DFT results

* Cr2AlB2 MAB phase: DFT-PBEsol density of states within about 0.4 eV of the Fermi level 0.556 states/eV per atom
* tetragonal Hf2ZrAl (space group P4/mmm, #123), Pb(Al) center, substituted fraction x = 1/8: r²SCAN-L density of states within about 0.4 eV of the Fermi level 0.882 states/eV per atom
* rhombohedral BiRu2AlO6 (space group R3, #146), In(Al) center, substituted fraction x = 1/4: DFT (r2SCAN) density of states within about 0.4 eV of the Fermi level 0.327 states/eV per atom, spin polarisation near the Fermi level -70.24 %, net spin moment of the cell 8 μB, largest spin moment on one atom 0.799 μB
* monoclinic Ag5Sn (space group C2/m, #12): WC density of states within about 0.4 eV of the Fermi level 0.267 states/eV per atom
* hexagonal Ti4AlC3 (space group P63/mmc, #194), Ni(Al) center, doped with 16.7% nickel: DFT-PBEsol density of states within about 0.4 eV of the Fermi level 0.356 states/eV per atom
* monoclinic Sn2Si5C (space group Pm, #6): optB88-vdW density of states within about 0.4 eV of the Fermi level 0.208 states/eV per atom
* cubic WIr7 (space group Fm-3m, #225), Ir(W)^0 center, 32 atoms per supercell: OFR2 density of states within about 0.4 eV of the Fermi level 0.831 states/eV per atom
* orthorhombic Ba2AgZn3 (space group Fmmm, #69), Zn(i)^0 center, 24 atoms per supercell: WC density of states within about 0.4 eV of the Fermi level 0.679 states/eV per atom
* tetragonal Ba2Pd3AgSb4 (space group P-4m2, #115), V(Pd)^0 center (4-fold site), 30 atoms per supercell: hybrid DFT (HSE06) density of states within about 0.4 eV of the Fermi level 0.381 states/eV per atom
* monoclinic ordered BaSn0.5Si0.25Ge2.25 (space group Cm, #8): DFT-PBEsol density of states within about 0.4 eV of the Fermi level 0.417 states/eV per atom, energy of mixing from Ba4Sn3Ge9 and Ba4Si3Ge9 in the Cm structure 5.287 meV/atom
* cubic SrCa3Pt (space group Pm-3m, #221), Ag(Pt) center, doped with 12.5% silver: hybrid DFT (HSE06) density of states within about 0.4 eV of the Fermi level 0.585 states/eV per atom
* cubic MgScPtCu (space group F-43m, #216), V(Cu)^0 center, 32 atoms per supercell: r²SCAN+D3(BJ) density of states within about 0.4 eV of the Fermi level 0.548 states/eV per atom
* orthorhombic La2Pd4Ga3Si (space group C222, #21), Zn(Ga) center (4-fold site), substituted fraction x = 1/9: hybrid DFT (HSE06) density of states within about 0.4 eV of the Fermi level 0.449 states/eV per atom
* orthorhombic Pd3Au2Cu3 (space group Pmmm, #47): DFT-PBEsol density of states within about 0.4 eV of the Fermi level 0.548 states/eV per atom
* tetragonal La2Pd3AlSi4 (space group P-4m2, #115), La(Pd)^0 center (5-fold site), 30 atoms per supercell: hybrid DFT (HSE06) density of states within about 0.4 eV of the Fermi level 0.322 states/eV per atom
* tetragonal Ni5Sn7 (space group I4mm, #107): DFT (LDA) density of states within about 0.4 eV of the Fermi level 0.456 states/eV per atom